Calculated properties

ZB GaAs, Au(Ga) center, charge 0, spin 1, about C3v symmetry, nucleus: As with 4 Ga at 2.45 Å, 6.26 Å from the atom with the most spin, mean of 3 alike by PBEsol on HSE06 geometries (remark: the ground state is unsure; sensitive to the k-mesh) => quadrupole coupling eQVzz/h of ⁷⁵As -3.17 MHz, net spin on the atom (in its Voronoi cell) 0.021 electrons
argutite (GeO2), F(O)–As(Ge), charge +1, spin 1/2, about Cs symmetry, nucleus: As with 5 O at 1.78 to 1.94 Å, part of the defect and with the most spin by r²SCAN on HSE06 geometries (remark: this charge is never the stable one) => quadrupole coupling eQVzz/h of ⁷⁵As -58.5 MHz, net spin on the atom (in its Voronoi cell) 0.329 electrons
4H-SiC, Be(Si)–As(Si), 4H polytype, charge 0, spin 1/2, on the hexagonal site of Si and the quasi-cubic site of Si, about C1 symmetry, nucleus: As with 4 C at 1.89 to 1.94 Å, part of the defect, 4.51 Å from the atom with the most spin by HSE06 => quadrupole coupling eQVzz/h of ⁷⁵As -44.1 MHz, field-gradient asymmetry η 0.45, net spin on the atom (in its Voronoi cell) 0.002 electrons, net p spin on the atom (in its PAW sphere) 0.001 electrons, net d spin on the atom (in its PAW sphere) 0.001 electrons